First-principles data

Calculations on KNa3Ra2 in P63/mmc with PBEsol with the coupling to phonons yield a Sommerfeld coefficient of 15.25 mJ/(mol K²).
With DFT (PBEsol), we obtain for Y2B3C5 in Amm2 an ω_log of 36.5 meV, a λL (clean limit) of 46 nm, an intrinsic coherence length ξ0 of 173 nm, a Fermi-surface variation of the superconducting energy gap Δ of 55 % and a λ × mean-squared phonon energy of 1482 meV².
Calculations on HfGeTe in P4/nmm with phonons alone in r2SCAN, at 300 K yield a r2SCAN electron mean free path at 300 K of 18.1 nm.
With r2SCAN meta-GGA, we obtain for Mg2TaN3 in C2/c an enthalpy of formation of -1.32 eV per atom.
With r2SCAN meta-GGA, we obtain for K2Li3TlO4 in P-1 a volumetric mass density of 4.44 g/cm³, an energy relative to competing phases of 13 meV atom⁻¹ and a cohesive energy of the solid of 3.54 eV per atom.
With r2SCAN+rVV10, we obtain for Cu2C6N5H4Br in Cc an enthalpy of formation of 0.06 eV per atom.
With r2SCAN meta-GGA, we obtain for SrCu in P63/mmc a phonon-limited electrical resistivity at 300 K in the lowest-resistivity direction of 11.55 μΩ cm.
Calculations on SrAuO2 in P4/mmm with r2SCAN+rVV10, for the best-conducting or the mean polarisation yield a photon energy for an interband contribution of 1 to the imaginary permittivity (light polarized along the best-conducting direction or polarization-averaged) of 2.39 eV and an Epl of the lowest plasmon mode (best-conducting or average polarization) of 2.28 eV.
With r2SCAN+rVV10, we obtain for K3Li2Th3P4 in P-3m1 an atomic volume of 29.8 Å³ per atom.
With r2SCAN meta-GGA, we obtain for SrSbSeF in C2/m a spectral bandwidth of optical hyperbolicity of 1.01 eV, a C* of 21, a lightness L* of 68, an a* (CIE 1976 L*a*b*) of 18, a CIE b* of 10 and a planar-surface αs of 50 %.
Calculations on LiIO2F2 in P21 with r2SCAN+rVV10 yield a magnetization M of 0.00 μ_B/atom.
Calculations on AgSr2YS4 in Cmmm with r2SCAN meta-GGA yield a computed E_gap of 2.60 eV.
As measured, TiRh (phase not stated) has a density of 8.31 g/cm³. Calculations on TiRh in Cmcm with r2SCAN meta-GGA yield a volumetric mass density of 8.30 g/cm³, a cohesive energy of the solid of 5.88 eV per atom and a DOS at EF of 0.50 per eV per atom.
Calculations on Ac4Bi3Po in Pm-3m with r2SCAN+rVV10 yield a volumetric mass density of 9.01 g/cm³, a cohesive energy of the solid of 4.54 eV per atom and a DOS at EF of 0.273 per eV per atom.
Calculations on BaZnF4 in I41/a (temperature: 300) with Boltzmann equation in PET-MAD, on a structure that the potential relaxed and DFT didn't yield a MLIP-predicted mean relative line width of the phonon modes at 300 K from the Peierls-Boltzmann equation of 9.1 %.
With r2SCAN meta-GGA, we obtain for Ni6GeTe2 in I4mm (remark: the magnetic order is undecided) a magnetization M of 0.03 μ_B/atom.